Simulation summary

* amorphous In-Ga-O with In:Ga = 1:5, O atom (neighbours Ga at 1.88 Å (which has 4 O), Ga at 1.88 Å (4 O), Ga at 1.94 Å (4 O); 2.22 Å from the defect) at an O vacancy (charge +2; the missing O was bonded to 2 In and 2 Ga; nearest metals Ga at 1.7 Å, Ga at 2.2 Å, In at 2.5 Å, In at 2.9 Å and Ga at 3.1 Å): r²SCAN with half a core hole (remark: such values missed their lab check; a learned potential made the glass; includes a lasting rearrangement of the glass) O K-edge absorption onset shift relative to the same atom without the defect 0.69 eV, defect-induced shift of the same atom's O K-edge absorption centroid -0.06 eV
* hydroxylated α-Al₂O₃(0001) surface bearing 15.3 bridging OH per nm², reaction O-H* + SnMe(NMe2)3 → O-SnMe(NMe2)2* + HNMe2 (first ligand exchange), A_cell = 1.37 nm²: RPBE//r²SCAN+rVV10 (remark: not checked against measurements) binding energy of the reactant to the surface (negative if bound) 0.45 eV, final-state energy with the by-product desorbed, referenced to the isolated reactants (best site found) -0.08 eV, relative energy of the adsorbed product state before desorption (separated reactants = 0) 1.54 eV
* Si₃N₄/Si(111), N atom (bonded to 3 Si at 1.76 to 1.80 Å; 5.1 Å from the defect's centre; 2.9 Å into the amorphous Si3N4 from the other interface) at an N vacancy (charge 0; spin moment 1 μB; 4.2 Å into the amorphous Si3N4 from the interface) in a stack: HSE06 ΔSCF (remark: atoms' shifts narrowly missed their lab check; one small model of the interface; the mean of any spin-split line; atoms move off their sites) N 1s core-level shift relative to the same atom in the defect-free structure 2.47 eV
* reaction Si₃H₈* → SiH₃SiH₂* + SiH₃* on Si-terminated NbSi₂(101̄2) precovered with 3.9 N(CH₃)₂ per nm², slab cell with a surface area of 1.53 nm²: RPBE//rev-vdW-DF2 (remark: the surface itself rearranges; the layer rearranges into a higher form than its reference, and a lower one may exist; only an estimate, as no saddle converged; it binds differently on the clean surface; the clean surface's value is doubtful) ΔEa,app (covered − clean), with gas-phase reference states 2.52 eV
* O vacancy close to the SiO₂/Al₀.₂₅Ga₀.₇₅N interface for the two polar orientations of Al₀.₂₅Ga₀.₇₅N, 1.0 Å into the amorphous SiO2 from interface 1, the metal face, (0001), of Al0.25Ga0.75N against SiO2, at a site bonded to 1 Al + 1 Si, Fermi level at the VBM of Al0.25Ga0.75N, against O2 molecules: DFT-r2SCAN (remark: one site in one model; not checked against measurements) formation energy (q = +1) 4.53 eV, formation energy (q = 0) 5.90 eV, formation energy (q = -2) 12.60 eV
* Si–O bond cleavage in SiF₃-OSiH₃ (a cluster model of SiO₂) by H₃PO₄ in aqueous solution, etchant 1 mol dm⁻³, 1 additional explicit solvent water, associative mechanism: ωB97M-V/C-PCM//B3LYP-D4 (remark: this method missed its lab check) G_rel of the reactant complex (RC) at 25 °C, with the infinitely separated reactants set to zero 26.9 kJ/mol, relative Gibbs energy of intermediate 1 (adduct, 25 °C, separated reactants = 0) 17.9 kJ/mol, ΔG‡(TS2) with respect to the separated reactants for Si–O bond formation at 25 °C 40.5 kJ/mol, Gibbs free energy of the second intermediate (adduct) relative to the separated reactants at 25 °C 35.3 kJ/mol, relative Gibbs energy of intermediate 3 (adduct, 25 °C, separated reactants = 0) 39.2 kJ/mol, ΔG(isolated reactants → H-transfer TS4) at 25 °C 44.1 kJ/mol
* bare Mo(110), surface Mo atom (bonded to 10 Mo, and to 2 C of the adsorbate; 0.1 Å above the adsorbate-free surface's top heavy atom) beside intact adsorbed dicobalt hexacarbonyl tert-butylacetylene, coverage 0.65 per nm²: PBEsol ΔSCF on r²SCAN+rVV10 geometries (remark: its lab check passed, but had no case like this; partly dissociated, with a bond stretched by over 18%) EB(Mo 3d5/2) (EF = 0, calibrated to one experimental line) 227.71 eV, EB(Mo 3d5/2) − EB(substrate Mo 3d5/2) -0.19 eV
* adsorbed HN(CH₃)₂ on Sc–Si-terminated ScSi(010) (lattice constants ordered c < a < b): r²SCAN+rVV10//rev-vdW-DF2 (remark: the same calculation in rev-vdW-DF2 missed its lab check) adsorption energy (negative values indicate binding) -1.23 eV, E_form (ref. CH₄(g), NH₃(g), H₂(g)) 0.88 eV
* isolated Cr adatom at the B-type step (triangular microfacet) on Cu(111): transition-state theory on r²SCAN+rVV10 (remark: this method missed its lab check on barriers; only a scale, as the barrier is under 3 kT) adatom jump rate per path on the terrace at 25 °C 6.8e+11 s⁻¹, adatom jump rate per path on the terrace at 100 °C 8.1e+11 s⁻¹, adatom jump rate per path on the terrace at 250 °C 9.7e+11 s⁻¹, adatom jump rate per path on the terrace at 400 °C 1.1e+12 s⁻¹
* the gas-phase protolysis Hf(OH)2I2 + H2O → Hf(OH)3I + HI: PBE0-D3(BJ)//ωB97X-D3(BJ) (remark: the same calculation in ωB97M-V missed its lab check on transition metals' reaction enthalpies) ΔH_rxn at 298 K 21.0 kJ/mol
* a 3-atom Nb cluster on monolayer MoSe2, lowest flat-lying form: r²SCAN+rVV10 minimum Nb-Nb interatomic distance in the cluster 2.49 angstrom, distance to the nearest surface Se atom 2.51 angstrom, qB(cluster) 1.84 e, net spin magnetization of the cluster by Hirshfeld partitioning 0.9 μB, E_adh, frozen free-cluster reference (positive = bound) 4.38 eV
* c-BN:Sn (F-43m) with Sn_B on 3.12% of B sites, 2.7×10²¹ cm⁻³, periodic dopants in the neutral charge state, lattice vectors of the r2SCAN-relaxed undoped host, spin-orbit effects omitted: DFT-r2SCAN (remark: the same calculation in HSE06 missed its lab check) optical effective mass m*_opt from rigidly filling the undoped host's conduction band with as many electrons 0.442 m0, unscreened free-carrier plasma energy from rigid filling of the undoped host's conduction bands to the same electron concentration 2.88 eV